Calculations on CH3C(C)CH adsorbed on Al/Cu-terminated θ-CuAl2(101) with r2SCAN+rVV10//rev-vdW-DF2 (remark: the same calculation in rev-vdW-DF2 missed its lab check) yield an E_form using CH₄ gas and H₂ gas as references of 4.95 eV.

With HSE06 on r2SCAN geometries, we obtain for an In atom (neighbours O at 2.09, 2.15, 2.21 and 2.32 Å; nearest metal Zn at 2.86 Å; 1.78 Å from the defect) with the most spin in its sphere at an O vacancy with one H 3.4 Å away (charge 0; as H on metal; the missing O was bonded to 1 In, 2 Ga and 1 Zn; the metals nearest to the vacant site are In at 1.8 Å, Zn at 2.0 Å, Ga at 2.5 Å, Ga at 3.2 Å and Ga at 3.3 Å) in amorphous mixed oxide of indium, gallium and zinc in the atomic proportions 1:2:1 (remark: a learned potential made the glass; this form is never the stable one in HSE06) an integrated s spin density within the atom's PAW sphere of 0.190 electrons, a p-electron spin moment of the atom within its PAW sphere of 0.108 electrons and a d-projected spin population within the atomic PAW sphere of 0.004 electrons.

Calculations on the Pᵢ defect in bixbyite Sc₂O₃ (in the lowest form on its migration path) with DFT (PBEsol) (remark: a rival form or path lies close; not checked against measurements) yield a minimum eigenvalue of the elastic dipole tensor P(q = -1), electron chemical potential at the VBM (positive for a defect that expands the host) of 7.1 eV, a middle eigenvalue of the elastic dipole tensor, charge state -1, EF at the valence band maximum (positive for lattice expansion) of 17.8 eV and a highest elastic dipole principal value for the defect with charge -1, Fermi level at the top of the valence band (expansion positive) of 31.6 eV.

With r2SCAN-D4/SMD//B3LYP-D4, we obtain for the silicon nitride wet-etch step in which aqueous H₃O⁺ breaks the Si-N bond of the model cluster Si(NHSiH₃)(OH)₂-NHSiH₃ by acid hydrolysis (3 further explicit waters, etchant at 1 mol/L, associative path) (remark: this method missed its lab check) a ΔG(separated reactants → adduct IM3) at 25 °C of 37.4 kJ/mol and a ΔG for forming the fourth intermediate, an adduct, from the isolated reactants at 25 °C of -5.8 kJ/mol.

Calculations on Sr on La's site next to a vacancy of O in hexagonal La2O3 [P-3m1] (charge 0, spin 1/2, on the O site with 6 La at a mean 2.73 Å, about Cs symmetry, nucleus: O with 4 La at 2.30 to 2.45 Å, 2.3 Å from the atom with the most spin) with DD-PBE0 on HSE06 geometries yield an a_iso(¹⁷O) of -4.79 MHz, a ¹⁷O anisotropic hfi parameter (A∥ − a)/2 of -0.71 MHz, an eQV_zz/h at the ¹⁷O nucleus of -0.48 MHz and a Voronoi atomic spin population ρ of 0.005 electrons.

Calculations on the reaction Si-O + H2S → Si-SH + H-O of one molecule with one Si-O bond in phosphosilicate glass with one P to eight Si (modelled as Si32P4O74) (at one 1.61 Å bond picked as typical, with the attacked Si bonded to 4 O, and the leaving O to 2 Si at an angle of 158° to the bond, before the molecule comes) with r2SCAN+rVV10 (remark: the glass is a bond-switching model) yield a net Bader charge of the silicon atom under attack of 3.27 e and a net atomic charge of the leaving O from Bader analysis of -1.64 e.

With PBE0-D3(BJ)/SMD//B3LYP-D4, we obtain for the breaking of the Si-O bond of SiH₃-OH by acid hydrolysis with H₃O⁺ as the aqueous etchant (3 further explicit waters, etchant at 1 mol/L, associative path) (remark: this method missed its lab check; probably too high, as the hydronium must stay beside the bond) an effective activation Gibbs energy at 25 °C (maximum rise above the lowest preceding minimum, reactants included) of 46.6 kJ/mol and a log₁₀(k_TST/s⁻¹) per bond (25 °C, [etchant] = 1 M) of 4.6.

With r2SCAN with HSE06 band edges, we obtain for the Sn_In defect in Al₃InP₄ [P4̄3m, cubic] (an ordered alloy, in the growth that favours it most, with chemical potentials relative to the elements of 0 eV for Sn and -0.65 eV for In) (remark: not checked against measurements) a defect formation energy of the +1 charge state for EF at the valence band edge of -1.24 eV, a defect formation energy of the -1 charge state for EF at the valence band edge of 3.76 eV and an energy of defect formation with the Fermi level at the gap centre of -0.04 eV.

Calculations on the Mg_Al defect in rhombohedral AlLaO₃ [R3̄c, rhombohedral] (net spin 2 μB at charge +1 and 1 μB at charge 0) with DD-r2SCAN (remark: such values missed their lab check) yield a classical (Franck-Condon) emission energy for radiative electron capture at charge +1 of 4.19 eV and a vertical photoionisation energy for hole release from charge state +1 of 2.06 eV.

With ωB97M-V/C-PCM//B3LYP-D4, we obtain for the Ge-Ge bond of the germanium cluster model Ge(GeH₃)₂(OH)-GeH₃ undergoing oxidation by H₂O₂ plus F⁻ in aqueous solution (3 further explicit waters, etchant at 1 mol/L, its parts already together, multistep oxidation) (remark: this method missed its lab check; ωB97M-V's barriers for Ge and SiGe are far above those from measured etch rates) an effective activation Gibbs energy at 25 °C (maximum rise above the lowest preceding minimum, reactants included) of 115.6 kJ/mol and a log10 of the per-bond transition state theory rate in s⁻¹ at 25 °C with 1 M preformed etchant complex of -7.5.

Calculations on SiH3N(CH3)2 adsorbed on Si-terminated tetragonal WSi2(112) precovered with 9.6 CO per nm² (1.24 nm² cell) with rev-vdW-DF2 (remark: the surface itself rearranges; the layer rearranges into a lower form than its reference; an adsorbed state may be short-lived; the layer has a lower arrangement that the search missed; the search may have missed a lower arrangement of the layer; may include a further rebuilding of the surface; the layer is metastable) yield a nearest surface Si distance from adsorbate H of 1.62 Å, a longest C-N bond length in the adsorbate of 1.47 Å, a N-Si bond length of the adsorbed species of 1.68 Å and a longest Si-H bond length in the adsorbate of 1.68 Å.

With r2SCAN+rVV10, we obtain for the band of the antisymmetric Si-C stretch of CH3 bonded to Si (mixed with the rock of CH3 bonded to Si; 2 modes per cell) at the reacting site after the step SiMe3(NMe2) → SiMe3* + NMe2* on pristine Rh(111) (1.0 nm² cell) (remark: such values missed their lab check in r2SCAN+rVV10; the product may have lower forms) a harmonic wavenumber of the lowest mode in the band of 651 1/cm and an upper end of the band's harmonic frequency range of 672 1/cm.

With r2SCAN meta-GGA, we obtain for B atom migration along the coincidence-matched Ir(111)/TiN(111) heterointerface with N-terminated TiN (matched at 16:13 surface cells, rotated by 13.9°, TiN strained by 0.8% and 0.8%) (remark: this method missed its lab check; an idealized interface) an Em(B_i) along [1̄01] of 1.26 eV and an Em(B_i) along [12̄1] of 1.26 eV.

With r2SCAN+rVV10, we obtain for an F atom (in ClF2; bonded to Cl; F-Cl 1.65 Å) of reacted ClF3 (split into ClF2 (on O) and F (on Hf)) on F-terminated monoclinic HfO₂(001) (7.6 bridging F/nm²) (coverage 0.95 per nm²) (remark: one of several forms of this termination; the surface is metastable, as it has a lower form; other products may be lower) a height above the topmost non-hydrogen atom of the adsorbate-free surface of 1.5 Å.

With PBEsol on r2SCAN geometries, we obtain for Li migration by the vacancy mechanism in Nb4N3 [I4/mmm] (on Nb's site, paired with a vacancy of Nb, rich limits set by the pure elements or spontaneous vacancies, ignoring other compounds) (remark: the same calculation in r2SCAN missed its lab check; diffusion in real samples may be far faster) an activation energy of diffusion with equilibrium vacancies, Nb-rich of 5.66 eV and an activation energy of diffusion with equilibrium vacancies, N-rich of 3.62 eV.

Calculations on a vacancy of P in zinc-blende GaP [F-43m] (net spin 0 μB at charge -1 and 1 μB at charge -2) with r2SCAN meta-GGA (remark: one charge is never the lowest (negative U); such values missed their lab check) yield a reorganisation energy λ for q = -1, starting at the q = -2 equilibrium geometry of 0.32 eV, a dimensionless Huang–Rhys coupling constant S for the defect relaxing in charge state -1 from its charge -2 geometry of 21, an effective phonon energy at charge -1, -1/-2 configuration coordinate of 14 meV, a reorganisation energy λ for q = -2, starting at the q = -1 equilibrium geometry of 0.23 eV, a dimensionless Huang–Rhys coupling constant S for the defect relaxing in charge state -2 from its charge -1 geometry of 16 and an effective phonon energy at charge -2, -1/-2 configuration coordinate of 13 meV.